Calculated properties

When a (10-10) thin film of ZnSe (zinc monoselenide) (about 10 Å thick, with S for the outermost Se) is calculated with DFT (PBEsol), the mean nearest-neighbour distance is 2.334 angstrom, the height difference Δz between the highest and lowest atoms is 8.006 angstrom and the distance from a substituted site to the nearest host atom in the film is 2.208 angstrom.
When the (100) surface of WTiO4 (I-4m2) (5.9 Å film) is calculated with DFT (PBEsol), the mean nearest-neighbour distance is 1.868 angstrom, the extent of the slab's atomic coordinates along the surface normal is 5.824 angstrom and the shortest interatomic distance d_min is 1.749 angstrom.
When NiPt(11-20) (R-3m) (5.4 Å film) is calculated with DFT (PBE), the mean nearest-neighbour distance is 2.527 angstrom, the extent of the slab's atomic coordinates along the surface normal is 4.005 angstrom and the shortest interatomic distance d_min is 2.495 angstrom.
We ran DFT (PBE) on the (11-20) surface of PtCoOSe (R3m) (9.4 Å film) and found that its mean nearest-neighbour distance is 2.036 angstrom, its extent of the slab's atomic coordinates along the surface normal is 8.400 angstrom and its shortest interatomic distance d_min is 1.855 angstrom.
When the (100) surface of O'3-NaNiO2 (C2/m) (10.0 Å film) is calculated with DFT (r2SCAN), the mean nearest-neighbour distance is 1.974 angstrom, the extent of the slab's atomic coordinates along the surface normal is 9.402 angstrom and the shortest interatomic distance d_min is 1.842 angstrom.
We ran DFT (PBEsol) on Ga2AlN3(010) (Immm) (6.2 Å film) and found that its mean nearest-neighbour distance is 2.053 angstrom, its extent of the slab's atomic coordinates along the surface normal is 4.210 angstrom and its shortest interatomic distance d_min is 1.983 angstrom.
When the (110) surface of B2 FeRh (Pm-3m) (8.5 Å film) is calculated with DFT (PBE), the mean nearest-neighbour distance is 2.560 angstrom, the extent of the slab's atomic coordinates along the surface normal is 6.475 angstrom and the shortest interatomic distance d_min is 2.513 angstrom.
We ran DFT (PBE) on AuCuI2(11-20) (P3m1) (8.9 Å film) and found that its mean nearest-neighbour distance is 2.551 angstrom, its extent of the slab's atomic coordinates along the surface normal is 8.251 angstrom and its shortest interatomic distance d_min is 2.501 angstrom.
We ran PBE+D3(BJ) on a 2D form of TaNbS2Se2 (C2/m) (1 layer) and found that its mean nearest-neighbour distance is 2.511 angstrom, its height difference Δz between the highest and lowest atoms is 3.441 angstrom, its lattice constant a is 3.387 angstrom and its lattice constant b is 5.870 angstrom.
We ran DFT (PBE) on a (111) slab of W (wolfram) (6.4 Å film) and found that its mean nearest-neighbour distance is 2.643 angstrom, its extent of the slab's atomic coordinates along the surface normal is 5.101 angstrom and its shortest interatomic distance d_min is 2.550 angstrom.
When the (11-20) surface of In2Ga2AlAs5 (R3m) (6.3 Å film) is calculated with DFT (PBE), the mean nearest-neighbour distance is 2.529 angstrom, the extent of the slab's atomic coordinates along the surface normal is 4.956 angstrom and the shortest interatomic distance d_min is 2.447 angstrom.
When a (11-20) slab of yuanjiangite (AuSn) (6.5 Å film) is calculated with DFT (PBEsol), the mean nearest-neighbour distance is 2.802 angstrom and the extent of the slab's atomic coordinates along the surface normal is 4.346 angstrom.